Calculated properties

We ran optB88-vdW//rev-vdW-DF2 on H2O adsorbed on Ru(0001) precovered with 1.3 hfac per nm² (1.59 nm² cell, hfac: hexafluoroacetylacetonate) (remark: the same calculation in rev-vdW-DF2 missed its lab check on clean surfaces; the clean surface's cell may differ in width) and found that its change in adsorption energy from the clean surface (positive if weaker) is -0.59 eV.